DFT results

DFT-PBEsol gives a substitutional tantalum impurity at the hafnium site (Ta(Hf)) in MgV₂HfO₆ in R3 (1 out of 4) a net μ_spin per cell of 17 μ_B and a maximum site-projected spin moment of 1.686 μ_B.
DFT-PBEsol gives PbSi₂Ge₂O₉ in Ama2 a hole eff. mass (directional harmonic avg.) of 3.070 m0.
r2SCAN+SOC gives the (101) Ti₄WGe₃ surface in I4/mcm (film thickness 9.0 Å) (remark: doubtful: it includes the strain energy of another functional's geometry) a surface energy of 2.00 J/m2.
HISS predicts that a neutral Pt vacancy (next to 3 La and 6 Sn) in LaPtSn in P31m (27-atom cell) has an electronic density of states near the Fermi level (within about 0.4 eV) of 0.319 states/eV per atom.
DFT-r2SCAN gives a substitutional arsenic impurity at the indium site (As(In)) in ε-diindium trisulfide (1 out of 12) a unit-cell parameter a of 6.589 angstrom, a c-axis length of 17.73 angstrom, a mean distance between the dopant and its 6 nearest neighbours of 2.594 angstrom and a per-atom volume change ΔV/V0 of -0.427 %.
r2SCAN+rVV10 gives CaNiPd₃Ga₆ in P6̄m2 (remark: doubtful: it includes the strain energy of another functional's geometry) a mixing energy relative to CaPd₄Ga₆ and CaNi₄Ga₆ in the P6̄m2 structure of -16.75 meV atom⁻¹.
r2SCAN-L gives the (311) fluorite-type PtSn₂ surface (film thickness 3.9 Å) an electronic density of states near the Fermi level (within about 0.2 eV) of 0.660 states/eV per atom.
BLYP gives InBP₂ in R3m an electronic density of states near the Fermi level (within about 0.4 eV) of 0.074 states/eV per atom.
rMS-RPBEl gives a neutral germanium-on-tin antisite defect (Ge(Sn)) in ordered Sn₀.₂₅Si₁.₂₅Ge₀.₅C in Pmm2 (48-atom simulation cell) an electronic density of states near the Fermi level (within about 0.4 eV) of 0.115 states/eV per atom.
DFT-HSE06 gives the (100) Sc₃CAs surface in Cmcm (film thickness 7.1 Å) a work function of 3.16 eV.
SevenNet-0 (machine-learned potential) predicts that a neutral O interstitial in CaMg4Rh in Pmma (48-atom cell, from the pure elements) has a formation energy E_f of -4.33 eV.
DFT-PBEsol gives ordered Ta₀.₅Nb₀.₅Sn₂ in I422 a bulk modulus of 110 GPa.
LAK gives Sc3In in Pm-3m an electronic density of states near the Fermi level (within about 0.4 eV) of 1.354 states/eV per atom.
DFT-PBEsol predicts that B substituting for C (5-fold site) in CaC2-III in C2/m (1 in 16) has a net μ_spin per cell of 1 μ_B and a maximum site-projected spin moment of 0.167 μ_B.
DFT-HSE06 predicts that a neutral titanium-site vacancy (v(Ti)) (next to 1 C and 5 N) in Ti₅VC₃N₃ in Pm (24-atom simulation cell) has an electronic density of states near the Fermi level (within about 0.4 eV) of 0.197 states/eV per atom.
PET-MAD-S 1.6+D3(BJ) (machine-learned potential) predicts that Lu3ScC2F4 in Cm has a formation enthalpy of -2.73 eV/atom.